First-principles data

Formula, Symmetry, Case, Theory, Remark, Result, lab value
La3RhPt2Sn3, P31m, -, HISS, -, "near-Fermi-level density of states (DOS, window half-width ≈ 0.4 eV) 0.278 states/eV per atom", -
Ni₆Co₂FeMn, "P2₁/m, monoclinic", -, PET-OMat-S (machine-learned potential), -, bulk modulus B 180 GPa, -
W₂SO₅, "P4mm, tetragonal", -, r2SCAN, doubtful, lattice parameter c 5.311 Å, -
Ru₃HfC, "Pm-3m, cubic", "Ta_Hf, 1 in 8", r2SCAN, -, "near-Fermi-level density of states (DOS, window half-width ≈ 0.4 eV) 0.300 states/eV per atom", -
rhombohedral graphite (C), R-3m, "S substituting for C, 1 in 50", r2SCAN, -, theoretical largest E_g near the Fermi energy 0.370 eV; theoretical energy gap between occupied and unoccupied states 0.370 eV, "undoped C (diamond, Fd-3m): band gap 5.33 eV (298 K)"
FrRb4H5, Immm, "(100) surface, 4.2 Å film", HISS, -, valence band maximum below the vacuum level 4.1 eV, -
Ba3CaMg2, P4/mmm, "(110) surface, 9.0 Å film", r2SCAN+SOC, -, specific surface energy 0.4 J m-2, -
ZrTl₂Se₃, "P2₁/m, monoclinic", "neutral Arᵢ, 24-atom cell, from the pure elements", r2SCAN+SOC, doubtful: it includes the strain energy of another functional's geometry, E_f 1.9 eV, -
Ag₂NaAsO₄, "I-42m, tetragonal", "(1 0 0) facet, 7.4 Å film", HISS, -, theoretical minimum direct energy gap 2.967 eV, -
Pd₇YSi₂, "I4/mmm, tetragonal", "(1 0 0) facet, 8.0 Å film", PBEsol, -, workfunction 4.5 eV, -
KHS, R3m, "(11-20) surface, 9.8 Å film", r2SCAN+rVV10, doubtful: it includes the strain energy of another functional's geometry, specific surface energy 0.3 J m-2, -
Zn₃STe₂, "C222, orthorhombic", "neutral Znᵢ, 24-atom cell, from the pure elements", PBEsol, -, E_f 1.8 eV, -
MgCaP, "I4/mmm, tetragonal", -, MACE-MPA-0 (machine-learned potential), -, V/N 21 Å3/atom, -
antifluorite Mg2Ge, Fm-3m, "Rh substituting for Mg, 12.5% Rh", r2SCAN, -, theoretical largest E_g near the Fermi energy 0.460 eV; theoretical energy gap between occupied and unoccupied states 0.000 eV, "undoped Mg2Ge (CaF2 type, Fm-3m): band gap 0.57 eV (indirect, optical)"
Cd4Se3S, P-43m, -, PBEsol, doubtful, static relative permittivity 12, -
BiCuYb, "P6₃mc, hexagonal", "(10-10) facet, 15.9 Å film", r2SCAN, doubtful, "near-Fermi-level density of states (DOS, window half-width ≈ 0.2 eV) 2.462 states/eV per atom", -